r²SCAN+rVV10 predicts that the reaction [C2H3O2]* + Hf(NMe2)4 → NMe2* + [C2H3O2]Hf(NMe2)3 (Hf(NMe2)4 = tetrakis(dimethylamido)hafnium) at a full inhibitor layer of acetic acid (bound by AcOH + NH2* → C2H3O2* + NH3; 4.3 per nm²), less one molecule per cell, on amorphous Si3N4 with 4.3×10¹⁴ cm⁻² NH2 and 4.3×10¹⁴ cm⁻² NH (cell footprint 1.16 nm²) (remark: not checked against measurements; its edge-sharing tetrahedra may be unusually reactive; one patch of a glass that a learned potential made; the slab has a lower form) has a reaction energy to the adsorbed products, relative to the separated reactants of -1.77 eV. rev-vdW-DF2 gives the decomposition of surface-bound WH2 to surface-bound WH and hydrogen adatom on W(110) (remark: this method puts whole depositions too far uphill) a reaction energy with each species adsorbed separately of 0.25 eV. rev-vdW-DF2 gives cyclo[C(CH2)CCHCHCH]* → cyclo[C(CH)CCHCHCH]* + H* on Si-terminated PtSi(011) (b < a < c) (remark: not checked against measurements) a reaction energy with each species adsorbed separately of -0.11 eV. rev-vdW-DF2 gives the reaction SiH4* → SiH3* + H* on Ni/Si-terminated NiSi(111) precovered with 1.3 (Cp) per nm² (1.54 nm² cell) (remark: not checked against measurements; an adsorbed state may be short-lived) a reaction energy with each species adsorbed separately of -1.28 eV. HSE06-D3(BJ)//r²SCAN+rVV10 with a ωB97M-V cluster correction gives the etch step (*O)3Si(OH) + HF(g) + H2O(g) → (*O)2SiF(OH) + *OH + H2O(g) (HF breaking the Si-O back bond, with H2O as the proton's relay) on amorphous SiO2 surface with 1.4 free OH/nm² (at the Si atom initially coordinated to four O atoms at 1.62, 1.63, 1.65 and 1.66 Å, breaking the 1.66 Å bond, 1.45 nm² supercell) (remark: not checked against measurements; one patch of a glass that a learned potential made; one site of one small amorphous model; other bonds change too; the surface is metastable, as it has a lower form) an overall reaction energy (isolated reactants to isolated products) of -2.01 eV and a desorption energy of the gas-phase product of 0.60 eV. optB88-vdW//rev-vdW-DF2 predicts that the bimolecular surface step from Al(N(CH3)2)2* + TiBr4* to Al(N(CH3)2)2Br* + TiBr3* on Al3Ti(110) terminated by Al atoms (remark: this method puts whole depositions too far uphill; the program warned about an electronic state) has a reaction energy with each species adsorbed separately of -0.10 eV. rev-vdW-DF2 predicts that the reaction C2H5* → C2H4* + H* on Ru(10-11) (remark: not checked against measurements) has a reaction energy with each species adsorbed separately of -0.48 eV. RPBE//rev-vdW-DF2 predicts that SiFCH3* dissociation to CH3* + SiF* on Si-terminated MoSi2(112) (tetragonal phase) (remark: not checked against measurements; the surface itself rearranges) has a reaction energy with each species adsorbed separately of -0.16 eV. optB88-vdW//rev-vdW-DF2 predicts that *CH2CHCHCH2 + *O → *CH2CHCCH2 + *OH on Rh(211) (remark: not checked against measurements) has a reaction energy with each species adsorbed separately of 0.43 eV. r²SCAN+rVV10 gives the reaction H* + H* → H2(g) (recombinative desorption) at two neighbouring top atoms (Ga-H and Ga-H) on H-covered GaN(0001) (H on three top atoms in four, 1.05 nm² cell) (remark: not checked against measurements) a reaction energy with products at infinite separation of 2.41 eV, a surface reaction energy excluding product desorption of 2.19 eV and a desorption energy of the gaseous product of 0.22 eV. optB88-vdW//rev-vdW-DF2 gives the reaction chain-C6* → CCCCC* + C* on Al/Rh-terminated RhAl(110) (chain-C6: a chain of bare carbon atoms) (remark: not checked against measurements) a reaction energy with each species adsorbed separately of 1.29 eV. rev-vdW-DF2 gives *BH3 + *Cl → *BH2 + *HCl on Mo(110) (remark: not checked against measurements) a reaction energy with each species adsorbed separately of 2.29 eV. RPBE//rev-vdW-DF2 predicts that *IrCl3 + *B → *IrCl2 + *BCl on Ir(111) (remark: this method puts whole depositions too far uphill; a bond is so stretched that an adsorbate may be little more than its pieces) has a reaction energy with each species adsorbed separately of -1.22 eV. rev-vdW-DF2//r²SCAN+rVV10 predicts that the etch step (*Ge)GeH3 + H(g) → *Ge• + GeH4(g) (H• breaking the last Ge-Ge back bond; once the site has reacted with 2 H2) on Si0.5Ge0.5(100)-(2×1), with one H on each dimer atom (1.22 nm² cell) (remark: not checked against measurements; one random arrangement of the alloy) has an overall reaction energy, separated reactants to separated products of -1.58 eV. RPBE//r²SCAN+rVV10 gives the reaction Cl* + H* → HCl(g) (recombinative desorption) at an adatom and the nearest rest atom (Si-Cl and Si-H) on otherwise clean silicon(111)-2×2 with adatoms (cell cross-section 1.54 nm² parallel to the surface) (remark: not checked against measurements) a reaction energy with products at infinite separation of 2.23 eV, a surface reaction energy excluding product desorption of 2.11 eV and a desorption energy of the gaseous product of 0.12 eV. RPBE//rev-vdW-DF2 predicts that the reaction Al(C2H5)I* → Al(C2H5)* + I* on Al-terminated γ-TiAl(110) (remark: this method puts whole depositions too far uphill) has a reaction energy with each species adsorbed separately of -0.03 eV. optB88-vdW//r²SCAN+rVV10 gives the reaction O-H* + HfCp2Me2 → O-Hf(C5H5)2Me* + CH4 (HfCp2Me2 = bis(cyclopentadienyl)dimethylhafnium) on amorphous HfO2 with 6.7 OH per nm² (1.19 nm² cell) (remark: not checked against measurements; one patch of a glass that a learned potential made) a reaction energy to the adsorbed products, relative to the separated reactants of -2.78 eV, an overall reaction energy, separated reactants to separated products of -2.41 eV and a desorption energy of the gaseous by-product of 0.37 eV. r²SCAN+rVV10//rev-vdW-DF2 gives the reaction AlH(dmap)* → Al(dmap)* + H* on Al-terminated θ-CuAl2(001) (dmap: 1-dimethylamino-2-propoxide) (remark: this method puts whole depositions too far uphill) a reaction energy with each species adsorbed separately of 0.52 eV. RPBE//rev-vdW-DF2 predicts that the fragmentation CHCHCHC(a) → CHCHC(a) + CH(a) on (210)-oriented TiSi with silicon termination (axis convention b < c < a) (remark: not checked against measurements) has a reaction energy with each species adsorbed separately of 0.61 eV. RPBE//rev-vdW-DF2 predicts that the dissociation step *CCCCC → *CCC + *C2 on the (100) facet of CoSi terminated by both Co and Si (remark: not checked against measurements) has a reaction energy with each species adsorbed separately of 0.01 eV. rev-vdW-DF2//r²SCAN+rVV10 predicts that the etch step *TaCl4 + *Cl → TaCl5(g) (the Ta is an adatom, and takes Cl from the terrace) on Ta(110) with 4.9 Cl per nm² on its terrace (1.23 nm² cell) (remark: not checked against measurements) has a ΔE_rxn (to separated products) of 4.62 eV. r²SCAN+rVV10//rev-vdW-DF2 predicts that the decomposition of surface-bound PtO2 to surface-bound PtO and oxygen adatom on Pt(111) (remark: this method puts whole depositions too far uphill) has a reaction energy with each species adsorbed separately of 0.12 eV. rev-vdW-DF2 predicts that the reaction Ni(CH3CH(CH3)NCHCHNC(CH3)CH3)* → Ni* + CH3CH(CH3)NCHCHNC(CH3)CH3* on Al/Ni-terminated NiAl(110) (remark: this method puts whole depositions too far uphill) has a reaction energy with each species adsorbed separately of 0.26 eV. rev-vdW-DF2 gives the dissociation of SiIOCH(CH2N(CH3)2)(CH3)* into dmap* and SiI* on the Ni-terminated δ-Ni2Si(100) surface (axes b < a < c) (dmap: 1-dimethylamino-2-propoxide) (remark: not checked against measurements; a bond is so stretched that an adsorbate may be little more than its pieces) a reaction energy with each species adsorbed separately of 0.27 eV. rev-vdW-DF2//r²SCAN+rVV10 gives the reaction O-H* + Ru(tmm)(CO)3 → O-Ru(CO)3(tmm·H)* (Ru(tmm)(CO)3 = tricarbonyl(trimethylenemethane)ruthenium) at a full inhibitor layer of aniline (bound by aniline + OH* → C6H6N* + H2O; 2.7 per nm²) on a-TiO2 slab with 4.1 surface OH per nm² (cell footprint 1.46 nm²) (remark: not checked against measurements; one patch of a glass that a learned potential made; other bonds change too) a reaction energy to the adsorbed products, relative to the separated reactants of -1.01 eV. rev-vdW-DF2 predicts that Ta(CH3O)2(NH)* dissociation to Ta(CH3O)2N* + H* over ε-TaN(10-11) with N termination (remark: this method puts whole depositions too far uphill) has a reaction energy with each species adsorbed separately of -0.70 eV. r²SCAN+rVV10 gives the etch step *NbCl4 + *Cl → NbCl5(g) (the Nb is an adatom, and takes Cl from the terrace) on Nb(110) bearing 0.8 terrace Cl per nm² (simulation cell with a 1.23 nm² cross-section parallel to the surface) (remark: not checked against measurements; its electronic state is in doubt) a ΔE_rxn with the product adsorbed in its lowest-energy form found of 0.76 eV and an E_des of the product from its lowest-energy adsorbed state found of 6.92 eV. optB88-vdW//rev-vdW-DF2 gives RuHF4(ads) → RuF4(ads) + H(ads) on Al-terminated RuAl(100) (remark: this method puts whole depositions too far uphill) a reaction energy with each species adsorbed separately of -0.28 eV. r²SCAN on r²SCAN+rVV10 geometries predicts that the reaction Si-C + NH3 → Si-NH2 + H-C of one molecule with one Si-C bond in organosilicate glass (SiCOH) with CH2 as a quarter of its bridges (modelled as Si32C16O48H32) (mean over 3 typical bonds) (remark: the same calculation in r2SCAN+rVV10 missed its lab check on reaction energies; the glass is a bond-switching model) has a net reaction energy E_rxn (reference: molecule in vacuum and empty glass matrix, negative values favorable) of 0.41 eV. HSE06-D3(BJ)//r²SCAN+rVV10 predicts that the reaction O-H* + Hf(NMe2)4 → O-Hf(NMe2)3* + HNMe2 (Hf(NMe2)4 = tetrakis(dimethylamido)hafnium) at a full inhibitor layer of acetylacetone (enol) (bound by Hacac + OH* → C5H7O2* + H2O; 3.1 per nm²) on a-Ta2O5 slab with 4.7 surface OH per nm² (cell footprint 1.27 nm²) (remark: not checked against measurements; one patch of a glass that a learned potential made; the slab has a lower form) has a reaction energy to the adsorbed products, relative to the separated reactants of -1.14 eV. r²SCAN+rVV10//rev-vdW-DF2 gives NH3(ads) → NH2(ads) + H(ads) on Si-terminated NbSi2(10-12) (remark: not checked against measurements) a reaction energy with each species adsorbed separately of -0.95 eV. RPBE//rev-vdW-DF2 predicts that the reaction SiI2* → SiI* + I* on Si-terminated C54-TiSi2(111) (remark: not checked against measurements) has a reaction energy with each species adsorbed separately of -0.08 eV.